Simulation summary

## CdInTi10 (C2/m)
SCAN results
remark: doubtful: it includes the strain energy of another functional's geometry
energy of mixing from Ti5In and Ti5Cd in the Cmmm structure: -2.733 meV/atom